Computed values

Compound; Space group; Case; Functional; Remark; Result
orthorhombic TiMo3S8; Pmm2, #25; neutral vacant S site (VS) (site 1 of 4), vs. pure elements, 24 atoms/cell; LDA; doubtful: it includes the strain energy of another functional's geometry; formation energy 2.7 eV
orthorhombic AlVO4; Cmcm, #63; -; WC; doubtful: it includes the strain energy of another functional's geometry; heat of formation -2.7 eV atom⁻¹
orthorhombic CdHg3SeTe3; Amm2, #38; Bi-for-Hg substitution (BiHg) (next to 1 Se and 3 Te), substituted fraction x = 1/12; HSE; -; "calculated largest eigenvalue gap in the neighborhood of the Fermi level 0.428 eV; calculated E_gap (HOMO-LUMO) 0.000 eV"
orthorhombic TiMo3Se6Te2; Imm2, #44; As-for-Se substitution (AsSe) (next to 3 Mo), substituted fraction x = 1/12; LDA; doubtful: it includes the strain energy of another functional's geometry; substitutional energy 1.4 eV
Cr4MoWS4Se8; Cm; -; GGA-PBEsol; -; max. atomic spin moment ms 0.000 μ_B
orthorhombic CaNb2IrPt; Fmm2, #42; -; BEEF-vdW; -; volume per atom 21 Å³ per atom
monoclinic V2CuGa; P2_1/m, #11; -; HSE; -; heat of formation -0.2 eV atom⁻¹
SrMg2Zn2O5; C2/m; -; GGA-PBEsol; -; volume per atom 11 Å³ per atom